Zr₃Ta₃N (Fd-3m) / HSE06 hybrid DFT / calculated band gap 0.00 eV
InGa₃Sb₂As₂ (P2₁) / r2SCAN+rVV10 / calculated band gap 0.48 eV